Q: What does r2SCAN give for lithium calcium chloride (LiCaCl3) [R3c, No. 161] (remark: doubtful)?
A: The me* is 1.66 m_0.

Q: What does PBEsol give for Mg2STe6Zn5 [R3m, No. 160]?
A: The me* is 0.13 m_0.

Q: What does PBEsol give for LiNa2BiCl6 [R3] (remark: doubtful)?
A: The me* is 1.82 m_0.

Q: What does r2SCAN give for ordered RbSbS0.5TeSe0.5 [P1, No. 1]?
A: The me* is 0.54 m_0.

Q: What does mTASK give for barium magnesium oxide (Ba3MgO4) [Pm-3m, No. 221]?
A: The me* is 0.37 m_0.

Task: estimate the PBEsol result for barium cadmium tungsten oxide (BaCdW2O8) [I-4m2, No. 119].
Answer: me* 0.96 m_0

Task: estimate the PBEsol result for zinc gallium sulfide (Zn5Ga2S8) [I-4m2, No. 119].
Answer: me* 0.19 m_0

Q: What does PBEsol give for AuBrS2 [C222_1, No. 20]?
A: The me* is 0.37 m_0.